DFT results

[r2SCAN meta-GGA] (10-10) rhombohedral Mg3ZrCu4 surface (No. 166), slab thickness = 3.8 Å: density of states N(E) averaged over approximately E_F ± 0.2 eV = 0.670 states/eV per atom
[r2SCAN meta-GGA] Na2PbMnCl6 (R3), Au substituting for Mn, 1 in 4 (remark: doubtful): lattice constant c = 18.74 angstrom
[DFT (PBEsol)] orthorhombic Cr5Co (No. 65) (remark: doubtful): wavenumber of the lowest-lying optical phonon at the Brillouin zone centre (negative if imaginary) = 166.8 cm^-1
[DFT-LDA] (010) orthorhombic W2GeSi3 surface (No. 71), slab thickness = 4.0 Å: density of states N(E) averaged over approximately E_F ± 0.2 eV = 1.030 states/eV per atom